Calculated properties

[TASK on r²SCAN+rVV10 geometries] shorted thin-film capacitor of wurtzite-structured Al0.67Sc0.33N(0001) with Ti-terminated TiN(111) as top and bottom electrodes, 8 cation planes thick, ordered alloy with zigzag chains of the rarer cation, rock-salt TiN strained to fit the film, abrupt single-domain model, with W in place of the metal of the electrode's first plane at its top interface (remark: not checked against measurements; the electrode is strained by up to 5.6%; an electrode reconstructed): difference in electron barrier height averaged over both contacts (upward minus downward polarisation) = -0.18 eV
[binary-encounter-Bethe (BEB) theory on G0W0 levels//ωB97X-D3(BJ)] gaseous AlMe2Cl, name: chlorodimethylaluminium (DMAC) (remark: not checked against measurements): total cross section for ionization by electron impact at 100 eV = 12.3 Å², total cross section for ionization by electron impact at 200 eV = 9.39 Å², total cross section for ionization by electron impact at 500 eV = 5.33 Å², total cross section for ionization by electron impact at 1000 eV = 3.19 Å²
[transition-state theory on RPBE with r²SCAN+rVV10's prefactor] adsorbed Ti monomer on compressively strained Al(111) (1.5%, biaxial) (remark: not checked against measurements): adatom hop rate per path along the easy diffusion direction at 25 °C = 2.2e+10 s⁻¹, adatom hop rate per path along the easy diffusion direction at 100 °C = 5.9e+10 s⁻¹
[harmonic transition-state theory on r²SCAN+rVV10//rev-vdW-DF2] chlorine transfer to the surface (WCl6* → WCl5* + Cl*) on tetragonal WSi2(112) with Si termination and an initial Si adatom density of 14.5 nm⁻², 1.24 nm² cell (remark: the same calculation in rev-vdW-DF2 missed its lab check on clean surfaces' barriers; the layer rearranges into a lower form than its reference; an adsorbed state may be short-lived; the search may have missed a lower arrangement of the layer): base-10 logarithm of the forward reaction rate constant in s⁻¹ at 200 °C = 12.1, base-10 logarithm of the forward reaction rate constant in s⁻¹ at 300 °C = 12.2, base-10 logarithm of the forward reaction rate constant in s⁻¹ at 400 °C = 12.2
[r²SCAN] non-crystalline In–Ga–Zn oxide with [In]:[Ga]:[Zn] = 2:3:1, O atom (bonded to 2 In, 1 Ga and 1 Zn; 3.82 Å from the defect) at interstitial H (charge -1; as a hydroxyl; nearest metals Ga at 2.3 Å, Ga at 2.4 Å, In at 2.7 Å, In at 2.8 Å and In at 3.0 Å) (remark: not checked against measurements; a learned potential made the glass; metals trap two of the electrons, and in HSE06 such forms are almost never as stable as charge +1; includes a lasting rearrangement of the glass; without the cell's charged background, about 0.2 eV higher per unit of positive charge; with the core hole its sign may differ): O 1s BE shift (initial state only) vs. mean O BE of the defect-free film = 0.22 eV, O 1s binding energy shift in the initial-state approximation, relative to the same atom without the defect = 0.31 eV
[RPBE] lateral Bi diffusion within the coincidence-lattice interface of Cu(111) on Ti-terminated TiN(111), matched at 4:3 surface cells, rotated by 30°, TiN strained by -2.4% and -2.4% (remark: the same calculation in r2SCAN missed its lab check; an idealized interface): activation energy for migration of the Bi–vacancy pair on Cu sites along [-101] = 0.63 eV, activation energy for migration of the Bi–vacancy pair on Cu sites along [1-21] = 0.63 eV
[RPBE on r²SCAN geometries] Si0.5Ge0.5 (100) (2×1) dimer-reconstructed surface, one H per dimer atom, partly F-substituted (1.6 F/nm² in place of H), recoil ejection of SiF from the surface, kick along the outward normal to the group SiF as a whole, which has 1 Si-Si and 2 Si-Ge bonds to the surface and whose Si lies 1.55 Å below the highest atom, 1.22 nm² cell at 0 K (remark: not checked against measurements): ΔE for removal of neutral SiF to infinity (all atoms frozen) = 5.20 eV
[r²SCAN+rVV10] amorphous La2O3 network, reaction La-O + H2 → La-H + H-O of one molecule with one La-O bond, at one 2.86 Å bond picked as typical, with the attacked La bonded to 8 O, and the leaving O to 4 La at angles of 92°, 93° and 159° to the bond, in the product (remark: a learned potential made the glass; other bonds change too; the molecule falls apart with no barrier): attacked-La Bader charge = 2.04 e, Bader effective charge of the departing O atom = -1.39 e, Bader charge of the molecule's attacking hydrogen = -0.61 e, Bader charge of the transferred hydrogen = 0.59 e